Compound, System, Theory, Remark, ¹⁷O NMR quadrupolar coupling parameter C_Q [MHz]
amorphous InGaZnO4, "O atom (bonded to 1 In, 2 Ga and 1 Zn at 1.83 to 2.31 Å), defect-free, quenched sample 8", LAK on r²SCAN geometries, such values missed their lab check; a learned potential made the glass, -1.80